DFT results

r²SCAN predicts that monoclinic Cu2RhSe4 in P2/m, monoclinic has an ε2^inter(0.5 eV) of 20, an ε2^inter(0.75 eV) of 16, an ε2^inter(1 eV) of 16, an ε2^inter(1.25 eV) of 11, an ε2^inter(1.5 eV) of 11 and an ε2^inter(2 eV) of 12.
r²SCAN predicts that tetragonal TiNbGe in I4/mmm, tetragonal has an ε2^inter(3 eV) of 14 and an ε2^inter(5 eV) of 9.8.
r²SCAN predicts that orthorhombic La3Mg2Au2Si4 in Immm, orthorhombic has an ε2^inter(3 eV) of 15 and an ε2^inter(5 eV) of 9.3.
r²SCAN predicts that cubic Ca3Pt4Cd8 in Fm-3m, cubic has an ε2^inter(3 eV) of 8.2 and an ε2^inter(5 eV) of 4.3.
r²SCAN predicts that orthorhombic Y2PdGe3 in Pmm2, orthorhombic has an ε2^inter(3 eV) of 13 and an ε2^inter(5 eV) of 8.5.
r²SCAN predicts that CrB-type nickel monoboride has an ε2^inter(0.5 eV) of 32, an ε2^inter(0.75 eV) of 26, an ε2^inter(1 eV) of 22, an ε2^inter(1.25 eV) of 17, an ε2^inter(1.5 eV) of 14 and an ε2^inter(2 eV) of 20.
r²SCAN gives triclinic Pt2Ag4Au3 in P-1, triclinic an ε2^inter(3 eV) of 9.5 and an ε2^inter(5 eV) of 4.8.
r²SCAN gives CaTi3Bi4 in Fmmm an ε2^inter(0.5 eV) of 14, an ε2^inter(0.75 eV) of 18, an ε2^inter(1 eV) of 31, an ε2^inter(1.25 eV) of 37, an ε2^inter(1.5 eV) of 30 and an ε2^inter(2 eV) of 20.
r²SCAN gives tetragonal TaNi12Si3 in P4/mmm, tetragonal an ε2^inter(3 eV) of 15 and an ε2^inter(5 eV) of 7.9.
r²SCAN gives hexagonal YRh6Ge3Si in P-6m2, hexagonal an ε2^inter(3 eV) of 15 and an ε2^inter(5 eV) of 9.3.
r²SCAN gives cubic diuranium trinitride in Ia-3, cubic an ε2^inter(3 eV) of 6.9 and an ε2^inter(5 eV) of 7.5.
r2SCAN+rVV10 predicts that monoclinic BaPtAuBiSb in P2_1/m, monoclinic has an ε2^inter(0.5 eV) of 53, an ε2^inter(0.75 eV) of 38, an ε2^inter(1 eV) of 25, an ε2^inter(1.25 eV) of 22, an ε2^inter(1.5 eV) of 21 and an ε2^inter(2 eV) of 11.
r²SCAN predicts that tetragonal CoRuP in P4/nmm, tetragonal has an ε2^inter(3 eV) of 15 and an ε2^inter(5 eV) of 7.6.
r2SCAN+rVV10 gives cubic CaLa3N in Pm-3m, cubic an ε2^inter(3 eV) of 7.3 and an ε2^inter(5 eV) of 3.0.
r²SCAN gives ScTiIr in P-62m an ε2^inter(0.5 eV) of 46, an ε2^inter(0.75 eV) of 26, an ε2^inter(1 eV) of 24, an ε2^inter(1.25 eV) of 21, an ε2^inter(1.5 eV) of 20 and an ε2^inter(2 eV) of 17.
r²SCAN gives cubic PrV2Al20 in Fd-3m, cubic an ε2^inter(0.5 eV) of 153, an ε2^inter(0.75 eV) of 129, an ε2^inter(1 eV) of 94, an ε2^inter(1.25 eV) of 62, an ε2^inter(1.5 eV) of 43 and an ε2^inter(2 eV) of 25.
r²SCAN gives Ca3YS4 in Pmmm an ε2^inter(0.5 eV) of 0.22, an ε2^inter(0.75 eV) of 4.1, an ε2^inter(1 eV) of 3.9, an ε2^inter(1.25 eV) of 2.0, an ε2^inter(1.5 eV) of 1.1 and an ε2^inter(2 eV) of 0.39.
r²SCAN gives tetragonal Ca2PdAl7 in P-4m2, tetragonal an ε2^inter(3 eV) of 14 and an ε2^inter(5 eV) of 5.0.
r2SCAN+rVV10 gives cubic La6In2ON in Fm-3m, cubic an ε2^inter(0.5 eV) of 12, an ε2^inter(0.75 eV) of 23, an ε2^inter(1 eV) of 25, an ε2^inter(1.25 eV) of 25, an ε2^inter(1.5 eV) of 36 and an ε2^inter(2 eV) of 17.
r²SCAN predicts that hexagonal DyAgPb in P6_3mc, hexagonal has an ε2^inter(3 eV) of 16 and an ε2^inter(5 eV) of 7.2.
r²SCAN gives TaRuRhGe in I-4m2 an ε2^inter(0.5 eV) of 49, an ε2^inter(0.75 eV) of 36, an ε2^inter(1 eV) of 25, an ε2^inter(1.25 eV) of 18, an ε2^inter(1.5 eV) of 27 and an ε2^inter(2 eV) of 25.
r²SCAN gives hexagonal MgZr6Sb2 in P-62m, hexagonal an ε2^inter(3 eV) of 11 and an ε2^inter(5 eV) of 8.2.
r2SCAN+rVV10 predicts that orthorhombic CaY4Bi5 in Immm, orthorhombic has an ε2^inter(0.5 eV) of 12, an ε2^inter(0.75 eV) of 14, an ε2^inter(1 eV) of 15, an ε2^inter(1.25 eV) of 16, an ε2^inter(1.5 eV) of 12 and an ε2^inter(2 eV) of 8.4.
r²SCAN predicts that tetragonal CaAg3Zn in I4mm, tetragonal has an ε2^inter(3 eV) of 2.4 and an ε2^inter(5 eV) of 4.7.